With GGA-PBEsol, we obtain for Mn2Mg2S3Se (C2/m, No. 12) a unit-cell edge length a of 6.338 angstrom, a b of 3.661 angstrom, a unit-cell parameter c of 12.17 angstrom, a calculated density of 3.985 g cm⁻³, a mean nearest-neighbor separation of 2.557 angstrom and a conventional unit-cell parameter β of 100.0 °.
Calculations on FeCo2Pt4Ni (P2/m) with PET-OMat-S (machine-learned potential) yield a lowest Γ-point phonon frequency excluding acoustic modes (imaginary reported as negative) of 41.05 cm-1.
With LDA, we obtain for Bi4SeSTe4 (C2/m, No. 12) (C2/m-type order, 67% pairs of dissimilar atoms) (remark: doubtful: it includes the strain energy of another functional's geometry) a relative energy vs. Pm ordering of 0.159 meV per atom.
Calculations on Mn3B4 (Immm, No. 71) (-2.4% biaxial strain parallel to (100)) with GGA-PBEsol yield a first-shell B bond distance (max.) of 1.726 angstrom and a perpendicular strain ε⊥ along the (100) normal of 2.070 %.
With PET-OMat-S (machine-learned potential), we obtain for Co6TiTa (Pmm2, No. 25) a V/N of 11.9 A^3/atom.
With AM05, we obtain for AuLuSSe (C2/m, No. 12) a calculated min. direct gap of 0.866 eV.
With PBEsol+DMFT, we obtain for Ru6Sc2B (Fm-3m, No. 225) a calculated band gap of 0.00 eV.
Calculations on Ga6TeSe2S3 (P3m1, No. 156) (uniaxial strain ε = +0.5% along [1-100]) with rev-vdW-DF2 yield a V/N of 24.3 A^3/atom.